lead hafnium titanium oxide Pb3HfTi2O9 in P-3m1, no. 164, -2% biaxial strain parallel to (10-10) by MACE-MPA-0 (machine-learned potential) => strain energy per atom 8.521 meV/atom, avg. in-plane stress (+ = tension) -5.317 GPa
ZrTiO4 in Cmmm, -1% biaxial strain in the (001) plane by rigid-ion Morse (force field) => strain energy per atom 3.438 meV/atom, avg. in-plane stress (+ = tension) -4.807 GPa
silica (SiO2) in P6_222, no. 180, strained +3% in shear between [11-20] and [1-100] by PET-OMAD-S (machine-learned potential) => strain energy per atom 2.023 meV/atom, shear stress σs 1.558 GPa
CdHgZnS3 in Imm2, +2.25% shear strain between [001] and [100] by Stillinger-Weber (force field) => strain energy per atom 1.076 meV/atom, shear stress σs 0.672 GPa
gallium aluminum arsenide Ga2AlAs3 in Imm2, no. 44, +3% axial strain in the [010] direction by PET-OMAD-S (machine-learned potential) => strain energy per atom 5.770 meV/atom, uniaxial stress σ (positive in tension) 2.682 GPa
berlinite (aluminium phosphate) in P3_121, no. 152, -1.6% biaxial strain parallel to (11-20) by MACE-MPA-0 (machine-learned potential) => strain energy per atom 1.597 meV/atom, avg. in-plane stress (+ = tension) -1.157 GPa
Rb4HCl3 in P4/mmm, no. 123, -1.5% biaxial strain parallel to (100) by GGA-PBEsol => strain energy per atom 1.665 meV/atom, avg. in-plane stress (+ = tension) -0.452 GPa
Ba2BiTaO6 in Pmm2, +3% uniaxial strain along [001] by PET-MAD-S 1.6 (machine-learned potential) => strain energy per atom 0.980 meV/atom, uniaxial stress σ (positive in tension) 0.401 GPa
Zn5S4Se in R3m, no. 160, -1% axial strain in the [0001] direction by PET-OMat-S (machine-learned potential) => strain energy per atom 0.770 meV/atom, uniaxial stress σ (positive in tension) -1.156 GPa
carbon (C) in R-3m, no. 166, -2% biaxial strain parallel to (0001) by rev-vdW-DF2 => strain energy per atom 28.92 meV/atom, avg. in-plane stress (+ = tension) -26.80 GPa
zinc blende gallium arsenide, +1.2% biaxial strain parallel to (110) by DFT-LDA => strain energy per atom 3.154 meV/atom, avg. in-plane stress (+ = tension) 1.872 GPa
vanadium gallium germanide V6GaGe in Pm-3, no. 200, +2% (001) biaxial strain, out-of-plane dimension fixed by GGA-PBEsol (remark: doubtful) => strain energy per atom 12.35 meV/atom
gallium aluminum antimonide Ga7AlSb8 in Pmm2, no. 25, -2.4% (001) biaxial strain, out-of-plane dimension fixed by DFT-LDA => strain energy per atom 13.73 meV/atom, avg. in-plane stress (+ = tension) -3.482 GPa
layered perovskite Li2La2Ti3O10, +2% (110) biaxial strain, out-of-plane dimension fixed by PET-OMat-S (machine-learned potential) => strain energy per atom 8.197 meV/atom, avg. in-plane stress (+ = tension) 5.340 GPa
BeVMn in Ama2, +1.5% biaxial strain in the (001) plane, other dimensions held by GGA-PBEsol (remark: doubtful) => strain energy per atom 7.068 meV/atom
Li2TaNbO6 in C2, -1% biaxial strain in the (100) plane by GGA-PBEsol => strain energy per atom 1.388 meV/atom, avg. in-plane stress (+ = tension) -1.405 GPa
Bi6TeSe5 in P3m1, -1.5% biaxial strain in the (0001) plane, other dimensions held by PBE+D3(BJ) => strain energy per atom 4.739 meV/atom, avg. in-plane stress (+ = tension) -1.738 GPa
aluminum antimonide (AlSb) in F-43m, no. 216, +1.5% biaxial strain parallel to (111) by RPBE => strain energy per atom 4.530 meV/atom, avg. in-plane stress (+ = tension) 1.531 GPa
HfZr2S5Se in P3m1, no. 156, strained +6.75% in shear between [1-100] and [11-20] by PBE+D3(BJ) => strain energy per atom 17.31 meV/atom, shear stress σs 3.673 GPa
W2Mo2Se7Te in Cm, no. 8, +0.75% biaxial strain parallel to (100) by r2SCAN+rVV10 => strain energy per atom 1.592 meV/atom, avg. in-plane stress (+ = tension) 1.593 GPa
VTa2NbO8 in Cmmm, -3% biaxial strain in the (010) plane by CHGNet 0.3.0 (machine-learned potential) => strain energy per atom 30.15 meV/atom, avg. in-plane stress (+ = tension) -14.71 GPa
BaSrNb2O6 in P4/mmm, -0.75% biaxial strain in the (001) plane by GGA-PBEsol (remark: doubtful) => strain energy per atom 1.928 meV/atom
GaInAsSb in Pmm2, no. 25, +1% axial strain in the [010] direction by PET-OMat-S (machine-learned potential) => strain energy per atom 0.654 meV/atom, uniaxial stress σ (positive in tension) 0.707 GPa
GaBP2 in P3m1, +2% biaxial strain in the (0001) plane, other dimensions held by SevenNet-0 (machine-learned potential) => strain energy per atom 8.377 meV/atom, avg. in-plane stress (+ = tension) 4.149 GPa
WMo in C2/m, +0.5% uniaxial strain along [010] by EAM (force field) => strain energy per atom 0.442 meV/atom, uniaxial stress σ (positive in tension) 1.792 GPa
Mo2Se3Te in P3m1, -3% biaxial strain in the (0001) plane, other dimensions held by MACE-MPA-0+D3(BJ) (machine-learned potential) => strain energy per atom 22.82 meV/atom, avg. in-plane stress (+ = tension) -6.232 GPa
SnSiO4 in I4_1md, no. 109, +2.4% biaxial strain parallel to (001) by MACE-MPA-0 (machine-learned potential) => strain energy per atom 9.889 meV/atom, avg. in-plane stress (+ = tension) 6.010 GPa
Ni-Fe compound NiFe in P4/mmm, no. 123, strained +2.25% in shear between [001] and [110] by PET-OMat-S (machine-learned potential) => strain energy per atom 1.437 meV/atom, shear stress σs 1.802 GPa
C40 tungsten disilicide, -1.2% biaxial strain parallel to (0001) by GGA-PBE => strain energy per atom 5.444 meV/atom, avg. in-plane stress (+ = tension) -5.156 GPa
HfZrO3Te, sheet, +1% uniaxial strain along a shortest lattice vector by GGA-PBE => strain energy per atom 0.849 meV/atom, uniaxial membrane stress (negative in compression) 1.345 N/m
GaPN2O in Cm, no. 8, +3% biaxial strain parallel to (001) by SevenNet-0 (machine-learned potential) => strain energy per atom 20.49 meV/atom, avg. in-plane stress (+ = tension) 8.355 GPa
cobalt nickel silicide CoNi3Si2 in P2_1/m, no. 11, +2.4% biaxial strain parallel to (001) by PET-OMat-S (machine-learned potential) => strain energy per atom 11.46 meV/atom, avg. in-plane stress (+ = tension) 6.790 GPa